Pd2SeS3 (Pc), neutral Se vacancy, 24-atom cell, from the pure elements by rVV10 => defect formation energy 1.84 eV
PtCu3Zn4 (Pmma), neutral zinc antisite on the platinum site (Zn_Pt), 32-atom cell, μi = μi(pure element) by r²SCAN => defect formation energy 1.19 eV
In2Al2PAs3 (Amm2), neutral Al-on-P antisite, 32-atom cell, from the pure elements by mBEEF (remark: doubtful: it includes the strain energy of another functional's geometry) => defect formation energy 3.12 eV
In3BN4 (P-43m), neutral In vacancy, 64-atom cell, from the pure elements by r2SCAN-L (remark: doubtful: it includes the strain energy of another functional's geometry) => defect formation energy 4.54 eV
Si7Ge2Sn5 (Cm), neutral Ge vacancy (next to 1 Si and 3 Sn), 42-atom cell, from the pure elements by GGA-PBEsol (remark: doubtful) => defect formation energy 1.25 eV
HfTaSSe3 (P3m1), neutral Ta-on-Hf antisite, 24-atom cell, from the pure elements by rVV10 => defect formation energy 1.56 eV
Mn4SnO8 (C2/m), neutral missing oxygen atom (v_O) (site 3 of 3), 26-atom cell, μi = μi(pure element) by GGA-PBEsol (remark: not the ground state) => defect formation energy 3.46 eV
Ba2MgAu4Ge3 (P-4m2), neutral magnesium self-interstitial (Mg_i), 30-atom cell, μi = μi(pure element) by HSE (remark: doubtful: it includes the strain energy of another functional's geometry) => defect formation energy 0.99 eV
Ca3YNi8 (Cm), neutral calcium antisite on the nickel site (Ca_Ni) (site 2 of 4), 36-atom cell, μi = μi(pure element) by r²SCAN => defect formation energy 2.40 eV
Mg6SiO8 (Fm-3m), neutral missing oxygen atom (v_O) (6-fold site), 60-atom cell, μi = μi(pure element) by r²SCAN => defect formation energy 7.49 eV
CaNiSi3 (I4mm), neutral Si vacancy (5-fold site), 25-atom cell, from the pure elements by r²SCAN => defect formation energy 1.16 eV
MgSn2O5 (Cmc21), neutral missing oxygen atom (v_O) (site 3 of 5), 32-atom cell, μi = μi(pure element) by SevenNet-0 (machine-learned potential) => defect formation energy 4.00 eV
Rb5NaO2Te (P4/mmm), neutral missing tellurium atom (v_Te), 36-atom cell, μi = μi(pure element) by GGA-PBEsol => defect formation energy 3.24 eV
Y4As3Te (P63/mmc), neutral missing arsenic atom (v_As) (site 2 of 2), 48-atom cell, μi = μi(pure element) by PET-OMat-S (machine-learned potential) => defect formation energy 3.85 eV
spinel CdIn2Se4, neutral indium antisite on the cadmium site (In_Cd), 28-atom cell, μi = μi(pure element) by HSE (remark: doubtful: it includes the strain energy of another functional's geometry) => defect formation energy 0.87 eV
CaMgIn (I4/mmm), neutral missing indium atom (v_In), 30-atom cell, μi = μi(pure element) by r2SCAN+rVV10 => defect formation energy 1.22 eV